Computed values

| compound | case | method | remark | result |
|---|---|---|---|---|
| reaction of [Ru(H2O)6]³⁺ with C3H3NS in water to yield [Ru(C3H3NS)(H2O)5]³⁺ and H2O | ligand, in any protonation state: thiazole | r2SCAN-D4/SMD//B3LYP-D4 with 12 explicit outer waters | the same calculation in ωB97M-V/SMD missed its lab check; the method's mean absolute error on like measurements is 1.9 log units | lg K for complex formation at 25 °C 7.3 |
| formation of [Fe(C2H3O2)(H2O)5]⁺ from [Fe(H2O)6]²⁺ and C2H3O2⁻ with release of H2O in aqueous solution | ligand, in any protonation state: acetate | LC-ωPBE-D3(BJ)/SMD//B3LYP-D4 with no outer waters | the same calculation in ωB97M-V/SMD missed its lab check; the method's mean absolute error on like measurements is 8.8 log units | lg K for complex formation at 25 °C 7.0 |
| C2H3N3 binding to [Pb(H2O)6]²⁺ in water (giving [Pb(C2H3N3)(H2O)5]²⁺ + H2O) | ligand, in any protonation state: 1,2,4-triazole | DLPNO-CCSD(T)/CBS//B3LYP-D4 plus ωB97M-V/SMD solvation with no outer waters | the same calculation in ωB97M-V/SMD missed its lab check; the method's mean absolute error on like measurements is 9.5 log units | lg K for complex formation at 25 °C -0.9 |
| ligand-exchange equilibrium [Cu(H2O)6]²⁺ + C2H8N2 ⇌ [Cu(C2H8N2)(H2O)3]²⁺ + 3 H2O in water | ligand, in any protonation state: ethylenediamine | PBE0-D3(BJ)/SMD//B3LYP-D4 with no outer waters | the same calculation in ωB97M-V/SMD missed its lab check; the method's mean absolute error on like measurements is 8.8 log units | lg K for complex formation at 25 °C 20.2 |
| reaction of [Ga(H2O)6]³⁺ with CH4N2O in water to yield [Ga(CH4N2O)(H2O)5]³⁺ and H2O | ligand, in any protonation state: urea | LC-ωPBE-D3(BJ)/SMD//B3LYP-D4 with no outer waters | the same calculation in ωB97M-V/SMD missed its lab check; the method's mean absolute error on like measurements is 8.8 log units | lg K for complex formation at 25 °C 3.0 |
| C2H3N3 binding to [Ni(H2O)6]²⁺ in water (giving [Ni(C2H3N3)(H2O)5]²⁺ + H2O) | ligand, in any protonation state: 1,2,4-triazole | ωB97M-V/C-PCM//B3LYP-D4 with no outer waters | the same calculation in ωB97M-V/SMD missed its lab check | lg K for complex formation at 25 °C 4.3 |
| the aqueous equilibrium [Cu(H2O)4]⁺ + SO4²⁻ ⇌ [Cu(SO4)(H2O)3]⁻ + H2O | ligand, in any protonation state: sulfate | DLPNO-CCSD(T)/CBS//B3LYP-D4 plus ωB97M-V/SMD solvation with no outer waters | the same calculation in ωB97M-V/SMD missed its lab check; the method's mean absolute error on like measurements is 9.5 log units | lg K for complex formation at 25 °C 7.5 |
| the aqueous equilibrium [Co(H2O)6]³⁺ + C2H2N3⁻ ⇌ [Co(C2H3N3)(OH)(H2O)4]²⁺ + H2O | ligand, in any protonation state: 1,2,4-triazole | LC-ωPBE-D3(BJ)/SMD//B3LYP-D4 with no outer waters | the same calculation in ωB97M-V/SMD missed its lab check; the method's mean absolute error on like measurements is 8.8 log units | lg K for complex formation at 25 °C 29.9 |
| complex formation in water (C5HF6O2⁻ + [Fe(H2O)6]³⁺ ⇌ [Fe(C5HF6O2)(H2O)4]²⁺ + 2 H2O) | ligand, in any protonation state: hexafluoroacetylacetonate | PBE0-D3(BJ)/SMD//B3LYP-D4 with 12 explicit outer waters | the same calculation in ωB97M-V/SMD missed its lab check; the method's mean absolute error on like measurements is 2.2 log units | lg K for complex formation at 25 °C 6.0 |
| NH3 binding to [Mn(NH3)2(H2O)4]²⁺ in water (giving [Mn(NH3)3(H2O)3]²⁺ + H2O) | - | PBE0-D3(BJ)/SMD//B3LYP-D4 with 12 explicit outer waters | the same calculation in ωB97M-V/SMD missed its lab check; the method's mean absolute error on like measurements is 2.2 log units | lg K for complex formation at 25 °C 1.9 |
| complex formation in water (C5H7O2⁻ + [Bi(H2O)8]³⁺ ⇌ [Bi(C5H7O2)(H2O)6]²⁺ + 2 H2O) | ligand, in any protonation state: acetylacetonate | ωB97M-V/SMD//B3LYP-D4 with 12 explicit outer waters | this method missed its lab check; the method's mean absolute error on like measurements is 1.8 log units | lg K for complex formation at 25 °C 10.2; standard Gibbs free energy change for the reaction at 25 °C -58.1 kJ mol⁻¹ |
| conversion of [Cu(H2O)6]²⁺ to dissolved [Cu(HPO4)(H2O)4] in water with uptake of one HPO4²⁻ and loss of 2 H2O | ligand, in any protonation state: phosphate | r2SCAN-D4/SMD//B3LYP-D4 with 12 explicit outer waters | the same calculation in ωB97M-V/SMD missed its lab check; the method's mean absolute error on like measurements is 1.9 log units | lg K for complex formation at 25 °C 8.2 |
| [Pb(NH3)2(H2O)2]²⁺(aq) + NH3(aq) ⇌ [Pb(NH3)3(H2O)2]²⁺(aq) | - | DLPNO-CCSD(T)/CBS//B3LYP-D4 plus ωB97M-V/SMD solvation with no outer waters | the same calculation in ωB97M-V/SMD missed its lab check; the method's mean absolute error on like measurements is 9.5 log units | lg K for complex formation at 25 °C 1.5 |
| the aqueous equilibrium [Ni(H2O)6]²⁺ + C2H4NO2⁻ ⇌ [Ni(C2H4NO2)(H2O)4]⁺ + 2 H2O | ligand, in any protonation state: glycinate | ωB97M-V/SMD//B3LYP-D4 with 12 explicit outer waters | this method missed its lab check; the method's mean absolute error on like measurements is 1.8 log units | lg K for complex formation at 25 °C 9.5; standard Gibbs free energy change for the reaction at 25 °C -54.3 kJ mol⁻¹ |
| NH3 binding to [Ru(NH3)3(H2O)3]²⁺ in water (giving [Ru(NH3)4(H2O)2]²⁺ + H2O) | - | r2SCAN-D4/SMD//B3LYP-D4 with 12 explicit outer waters | the same calculation in ωB97M-V/SMD missed its lab check; the method's mean absolute error on like measurements is 1.9 log units | lg K for complex formation at 25 °C 5.5 |
| complex formation in water (C2H4NO2⁻ + [Y(H2O)8]³⁺ ⇌ [Y(C2H4NO2)(H2O)6]²⁺ + 2 H2O) | ligand, in any protonation state: glycinate | ωB97M-V/SMD//B3LYP-D4 with no outer waters | this method missed its lab check; the method's mean absolute error on like measurements is 8.1 log units | lg K for complex formation at 25 °C 10.3; standard Gibbs free energy change for the reaction at 25 °C -58.7 kJ mol⁻¹ |
| the aqueous equilibrium [Cr(H2O)6]³⁺ + NO3⁻ ⇌ [Cr(NO3)(H2O)5]²⁺ + H2O | ligand, in any protonation state: nitrate | r2SCAN-D4/SMD//B3LYP-D4 with no outer waters | the same calculation in ωB97M-V/SMD missed its lab check; the method's mean absolute error on like measurements is 8.8 log units | lg K for complex formation at 25 °C 5.2 |
| formation of [Zn(C6H5O)(H2O)5]⁺ from [Zn(H2O)6]²⁺ and C6H5O⁻ with release of H2O in aqueous solution | ligand, in any protonation state: phenolate | ωB97M-V/SMD//B3LYP-D4 with 12 explicit outer waters plus a DLPNO-CCSD(T) correction found without them | the same calculation in ωB97M-V/SMD missed its lab check; the method's mean absolute error on like measurements is 2.3 log units | lg K for complex formation at 25 °C 3.7 |
| the aqueous equilibrium [Fe(H2O)6]³⁺ + CHN4⁻ ⇌ [Fe(CH2N4)(OH)(H2O)4]²⁺ + H2O | ligand, in any protonation state: tetrazolate | r2SCAN-D4/SMD//B3LYP-D4 with no outer waters | the same calculation in ωB97M-V/SMD missed its lab check; the method's mean absolute error on like measurements is 8.8 log units | lg K for complex formation at 25 °C 14.9 |
| Ru(HO2)2(H2O)4+ + HO2- = Ru(HO2)3(H2O)3 + H2O (aqueous) | ligand, in any protonation state: peroxide | r2SCAN-D4/SMD//B3LYP-D4 with no outer waters | the same calculation in ωB97M-V/SMD missed its lab check; the method's mean absolute error on like measurements is 8.8 log units | lg K for complex formation at 25 °C 18.3 |
| aqueous equilibrium [Bi(NH3)3(H2O)3]³⁺ + NH3 + H2O ⇌ [Bi(NH3)4(H2O)4]³⁺ | - | LC-ωPBE-D3(BJ)/SMD//B3LYP-D4 with no outer waters | the same calculation in ωB97M-V/SMD missed its lab check; the method's mean absolute error on like measurements is 8.8 log units | lg K for complex formation at 25 °C 1.8 |
| ligand exchange reaction [FeF(H2O)5]⁺ + F⁻ → [FeF2(H2O)4] + H2O in water | - | r2SCAN-D4/SMD//B3LYP-D4 with 12 explicit outer waters | the same calculation in ωB97M-V/SMD missed its lab check; the method's mean absolute error on like measurements is 1.9 log units | lg K for complex formation at 25 °C 0.1 |
| ligand-exchange equilibrium [Pd(H2O)4]²⁺ + C2H8N2 ⇌ [Pd(C2H8N2)(H2O)2]²⁺ + 2 H2O in water | ligand, in any protonation state: ethylenediamine | LC-ωPBE-D3(BJ)/SMD//B3LYP-D4 with no outer waters | the same calculation in ωB97M-V/SMD missed its lab check; the method's mean absolute error on like measurements is 8.8 log units | lg K for complex formation at 25 °C 34.2 |
| the aqueous equilibrium [In(H2O)6]³⁺ + C3H2O4²⁻ ⇌ [In(C3H2O4)(H2O)4]⁺ + 2 H2O | ligand, in any protonation state: malonate | PBE0-D3(BJ)/SMD//B3LYP-D4 with 12 explicit outer waters | the same calculation in ωB97M-V/SMD missed its lab check; the method's mean absolute error on like measurements is 2.2 log units | lg K for complex formation at 25 °C 9.9 |